We ran r2SCAN on r2SCAN+rVV10 geometries on a C atom (in C4F4; bonded to C and F, and to 3 Mo of the surface) of reacted hexafluorobutadiene (split into C4F4 (on Mo) and 2 × F (on Mo)) on clean Mo(110) surface (adsorption density 0.89 nm⁻²) (remark: other products may be lower) and found that its Bader charge of C (ground state) is 0.00 e, its Bader charge of C (with the core hole, counting its charge) is -0.68 e and its adsorbate's gain of Bader electrons with the core hole (which overstates the charge transfer) is 0.94.

When a surface Hf atom (bonded to 7 O; 3.3 Å below the surface's top heavy atom; one of 2 alike) of amorphous HfO2 with 6.7 OH per nm² is calculated with r2SCAN+rVV10 (remark: one small patch, and a learned potential made the glass), the shortest bond length Hf-O is 2.09 Å and the longest bond length Hf-O is 2.31 Å.